Computed values

1. Ta7Mo [#12], Nb(Ta) defect (next to 8 Ta), 1 of 28 replaced: PBEsol N(E) within ~0.4 eV of E_F 1.201 states/eV per atom
2. Y2Pd2Au [P4/mbm], (100) surface, 3.7 Å film: r²SCAN (remark: doubtful) N(E) within ~0.2 eV of E_F 0.927 states/eV per atom
3. ordered GaP0.625As0.375 [#160], Ga(P)^0 defect (site 2 of 5), periodic cell with 48 atoms: PBEsol (remark: doubtful: the moment doesn't fit the electron count, so bands are partly filled on this k-mesh) net magnetic moment of the simulation cell (spin only) 0.875 Bohr magnetons, maximum local spin moment 0.112 Bohr magnetons
4. PtAg8 [#139]: HSE06 ΔH_f 0.0 eV/atom
5. Mg2AgGa8 [#65], Sn(Ga) defect (site 3 of 3), 1 of 24 replaced: r²SCAN unit-cell parameter a 5.806 Å, cell length b 5.838 Å, lattice parameter c 12.06 Å, doped-site bond distance d_avg, averaged over the 10 nearest neighbours 2.994 Å, per-atom volume change ΔV/V_0 1.790 %
6. BaMgBiF [#129]: PBEsol bulk elastic modulus 39 GPa
7. In3PAs2 [#6]: PBEsol theoretical HOMO-LUMO gap 0.000 eV
8. tetragonal barium tungstate, F(i)^0 defect, periodic cell with 24 atoms: rev-vdW-DF2 net magnetic moment of the simulation cell (spin only) 1 Bohr magnetons, maximum local spin moment 0.487 Bohr magnetons
9. ordered Ge1.5Si3.5C [#156]: r²SCAN N(E) within ~0.4 eV of E_F 0.079 states/eV per atom
10. CaV3Sb4 [#69], Nb(V) defect (site 1 of 2), 1 of 12 replaced: r²SCAN (remark: doubtful: the cell, or its vacuum, may be too small for this result) doped-site bond distance d_avg, averaged over the 10 nearest neighbours 2.832 Å
11. rubidium hexaiodopalladate [#87], (101) face, thickness t = 6.3 Å: LDA E_vac − E_CBM 5.2 eV
12. strontium zinc oxide [#62], (010) face, thickness t = 8.3 Å: HSE06 ⟨d_NN⟩ 2.024 Å, distance between the top and bottom atomic planes of the slab 6.576 Å, smallest interatomic separation 1.826 Å
13. Pt8Ni [#139], (100) face, thickness t = 16.5 Å: r²SCAN magnetic moment 0.3 μ_B/atom
14. BaLa2FeS5 [I4/mcm], neutral Fe vacancy, 36-atom cell: r²SCAN average outward movement of the atoms coordinating the defect site 0.071 Å, maximum atomic displacement in the host lattice 0.185 Å
15. Mo4BSi [#124], (101) face, thickness t = 5.5 Å: r2SCAN+SOC N(E) within ~0.2 eV of E_F 0.590 states/eV per atom
16. SrLaAgSe3 [#11], (100) face, thickness t = 7.6 Å: LDA E_vac − E_CBM 4.0 eV
17. TiGeTe4 [#36], atomically thin sheet, layer count 2: rVV10 ionisation energy 4.7 eV
18. LaBi3 [I4/mmm], (100) surface, 7.1 Å film: r²SCAN (remark: doubtful) N(E) within ~0.2 eV of E_F 0.572 states/eV per atom
19. Mo2STe3 [P3m1], neutral Te vacancy (site 2 of 3), 24-atom cell, from the pure elements: HSE06 (remark: doubtful: it includes the strain energy of another functional's geometry) formation energy E_f 2.6 eV
20. In4SnTe5 [I4/mmm]: r2SCAN+D3(BJ)+SOC (remark: doubtful: it includes the strain energy of another functional's geometry) ΔH_f -0.4 eV/atom
21. Sc4GeN3 [#194], Pb(Ge) defect, 1 of 6 replaced: PBEsol N(E) within ~0.4 eV of E_F 0.194 states/eV per atom
22. Pt2Ni2Cu5Al [C2], (100) surface, 4.2 Å film: r²SCAN N(E) within ~0.2 eV of E_F 0.570 states/eV per atom
23. Pb7S4Se3 [#1], I(Se) defect (site 2 of 3), 1 of 6 replaced: PBEsol theoretical HOMO-LUMO gap 0.000 eV
24. TmAl2 [#227]: r²SCAN N(E) within ~0.4 eV of E_F 1.757 states/eV per atom, DOS spin polarization near E_F -71.82 %, maximum local spin moment 1.566 Bohr magnetons